DFT results

crystal & case & method & remark & result \\
\hline
rhombohedral lanthanum aluminate & H$_{i}$-Mg$_{Al}$, charge 0, atom: O with 1 H at 0.99 Å, 1 Al at 1.90 Å, 1 Mg at 2.10 Å and 4 La at 2.56 to 2.98 Å, 1.0 Å from the defect & PBEsol ΔSCF on r²SCAN geometries & such values missed their lab check & O 1s core-level binding energy shift from the defect-free crystal 1.99 eV \\
hydroxylated α-Al$_{2}$O$_{3}$(0001) termination with 15.3 μ-OH/nm² & O atom (in C10H14IrO4; bonded to C and Ir; O-C 1.28 Å, O-Ir 1.99 Å; one of 2 alike) of the adsorbed product of the step O-H* + Ir(acac)3 → O-Ir(acac)2* + Hacac, adsorbate coverage of 0.73 per nm² & r²SCAN ΔSCF on r²SCAN+rVV10 geometries & its lab check passed, but had no case like this; the product may have lower forms & O 1s chemical shift referenced to the substrate's own O 1s line 1.96 eV \\
a-InZnO (In:Zn = 1:2) & O atom (neighbours Zn at 1.93 Å (which has 3 O), Zn at 1.96 Å (4 O), Zn at 1.98 Å (4 O), In at 2.25 Å (6 O); 2.52 Å from the defect) at interstitial H (charge -1; as H on metal; nearest metals Zn at 1.9 Å, In at 1.9 Å, Zn at 1.9 Å, Zn at 3.2 Å and Zn at 3.2 Å) & r²SCAN ΔSCF & not checked against measurements; a learned potential made the glass; usually not the lowest form at this charge; includes a lasting rearrangement of the glass; without the cell's charged background, about 0.2 eV higher per unit of positive charge & O 1s BE shift vs. mean O BE of the defect-free film -0.05 eV \\
amorphous-phase InGaZnO$_{4}$ & O atom (neighbours Ga at 1.84 Å (which has 4 O), Zn at 1.91 Å (4 O), Zn at 1.91 Å (4 O); 3.47 Å from the defect) at an O vacancy with one H 4.1 Å away (charge -1; as H on metal; the missing O was bonded to 2 Ga and 1 Zn; the metals nearest to the vacant site are In at 2.0 Å, In at 2.1 Å, In at 2.4 Å, Ga at 2.8 Å and Ga at 3.5 Å) & LAK ΔSCF on r²SCAN geometries & not checked against measurements; a learned potential made the glass; it may ionize in a larger cell; metals trap two of the electrons, and in HSE06 such forms are almost never as stable as charge +1; without the cell's charged background, about 0.2 eV higher per unit of positive charge & O 1s BE shift vs. mean O BE of the defect-free film -0.48 eV \\
a-SiO$_{2}$ on a-InGaZnO$_{4}$ (model 2) & O atom (bonded to 1 Si at 1.64 Å, 1 In at 2.11 Å and 1 Zn at 2.18 Å; 2.9 Å from the defect's centre; 0.4 Å into the amorphous InGaZnO4 from the interface) at N on O's site with added H (charge 0; 0.6 Å into the amorphous InGaZnO4 from the interface) in a stack & PBEsol ΔSCF on HSE06 geometries & atoms' shifts narrowly missed their lab check; one small model of the interface & O 1s core-level shift with respect to the mean binding energy in the interior of a-InGaZnO$_{4}$ without the defect 0.61 eV; ΔE$_{init}$(O 1s) relative to the mean binding energy inside defect-free a-InGaZnO$_{4}$ -0.06 eV; screening contribution to the O 1s binding-energy shift with respect to the average inside the a-InGaZnO$_{4}$ without the defect 0.67 eV \\
amorphous Ga2O3 & O atom (of a hydroxyl; neighbours Ga at 1.89 Å (which has 4 O), Ga at 2.00 Å (4 O); H at 1.035 Å; 1.03 Å from the defect) at an O vacancy holding two H (charge +2; as one H on metal and a hydroxyl; the missing O was bonded to 3 Ga; nearest metals Ga at 1.8 Å, Ga at 1.8 Å, Ga at 2.3 Å, Ga at 2.9 Å and Ga at 3.3 Å) & HSE06 ΔSCF on r²SCAN geometries & a learned potential made the glass; without the cell's charged background, about 0.2 eV higher per unit of positive charge & O 1s BE shift vs. mean O BE of the defect-free film 0.74 eV \\
amorphous Al$_{2}$O$_{3}$ film on amorphous InGaZnO$_{4}$ & O atom (bonded to 1 Ga at 1.80 Å, 1 In at 2.07 Å and 1 Zn at 2.16 Å; 4.2 Å from the defect's centre; 5.0 Å into the amorphous InGaZnO4 from the interface) at C on O's site with added H (charge +7; 2.8 Å into the amorphous InGaZnO4 from the interface) in a stack & PBEsol ΔSCF on HSE06 geometries & atoms' shifts narrowly missed their lab check; one small model of the interface; includes a wider rearrangement of the stack; an unsure alignment; atoms move off their sites & defect-induced shift in the O 1s binding energy of the same atom 0.93 eV; O 1s ΔBE, initial-state part (with defect minus without, same atom) 0.99 eV; final-state contribution to the O 1s core-level shift relative to the same atom without the defect -0.06 eV \\
amorphous In-Ga-Zn oxide (In:Ga:Zn = 1:4:1) & O atom (neighbours Ga at 1.82 Å (which has 4 O), Ga at 1.85 Å (4 O)), defect-free, quenched sample 6 & LAK ΔSCF on r²SCAN geometries & not checked against measurements; a learned potential made the glass & O 1s BE shift vs. mean O BE of the defect-free film -0.14 eV \\
a-GaZnO (Ga:Zn = 1:5) & O atom (neighbours Ga at 1.84 Å (which has 4 O), Zn at 1.88 Å (4 O), Zn at 1.91 Å (4 O)), pristine, quenched model 4 & HSE06 ΔSCF on r²SCAN geometries & not checked against measurements; a learned potential made the glass & O 1s BE shift vs. mean O BE of the defect-free film 0.05 eV \\
non-crystalline In–Ga–Zn oxide with [In]:[Ga]:[Zn] = 5:1:6 & O atom (neighbours Zn at 1.90 Å (which has 4 O), Zn at 1.90 Å (4 O), Zn at 2.00 Å (4 O), Zn at 2.05 Å (4 O)), pristine, quenched model 6 & r²SCAN ΔSCF & not checked against measurements; a learned potential made the glass & O 1s BE shift vs. mean O BE of the defect-free film 0.08 eV \\
monoclinic HfO$_{2}$(001)/amorphous SiO$_{2}$ stack & O atom (bonded to 1 Si at 1.71 Å and 2 Hf at 2.11 to 2.17 Å; 3.4 Å from the defect's centre; at the interface) at interstitial H (charge +1; 1.5 Å into the amorphous SiO2 from the interface) in a stack & PBEsol ΔSCF on HSE06 geometries & atoms' shifts narrowly missed their lab check; one small model of the interface & defect-induced shift in the O 1s binding energy of the same atom 0.18 eV; O 1s ΔBE, initial-state part (with defect minus without, same atom) 0.22 eV; final-state contribution to the O 1s core-level shift relative to the same atom without the defect -0.04 eV \\
amorphous Al2O3 on amorphous SiO2 & O atom (bonded to 3 Al at 1.75 to 1.88 Å; 4.2 Å from the defect's centre; 5.3 Å into the amorphous Al2O3 from the other interface) at interstitial H (charge +1; 5.1 Å into the amorphous Al2O3 from the interface) in a stack & r²SCAN ΔSCF on HSE06 geometries & atoms' shifts narrowly missed their lab check; one small model of the interface; includes a wider rearrangement of the stack & O 1s core-level shift with respect to the mean binding energy in the interior of a-Al$_{2}$O$_{3}$ without the defect 0.95 eV \\